First-principles data

r²SCAN+rVV10 predicts that a surface Mo atom (bonded to 10 Mo, and to 3 C and Pt of the adsorbate; 0.2 Å above the adsorbate-free surface's top heavy atom) beside the adsorbed product of the step Pt(MeCp)Me3 → Pt(MeCp)Me2* + Me* on bare Mo(110) surface (coverage = 0.89/nm2) (remark: the product may have lower forms) has a shortest bond length Mo-Mo of 2.74 Å, a longest bond length Mo-Mo of 3.20 Å, a shortest bond length Mo-C (to the adsorbate) of 2.21 Å, a longest bond length Mo-C (to the adsorbate) of 2.39 Å and a bond length Mo-Pt (to the adsorbate) of 2.74 Å.